Simulation summary

Formula; Symmetry; expt.; Functional; Highest mode slope [cm-1/GPa]; Highest mode Gruneisen parameter; Least Gruneisen parameter of modes from 50 cm-1; Bulk modulus [GPa]
ordered Sn0.125Ge0.875; P-43m, #215; -; r2SCAN; 4.8; 1.13; -1.2; 65
ZrSnTe; P4/nmm, #129; -; r2SCAN; 4.0; 1.67; 1.2; 88
TaSe2 (tantalum diselenide); P-6m2, #187; TaSe2 (phase not stated): bulk modulus 44 GPa; r²SCAN+rVV10; 3.4; 0.46; 0.14; 36
Zr6FeGa2; P-62m, #189; -; r2SCAN; 1.3; 0.60; 0.2; 104